{"compound": "HfTiSiGeO8", "space_group": "I-4m2", "method": "DFT-r2SCAN", "remark": "doubtful: it includes the strain energy of another functional's geometry", "energy relative to the composition-weighted average of HfTiSi2O8 and HfTiGe2O8 in their I-4m2 forms [meV atom⁻¹]": -5.423}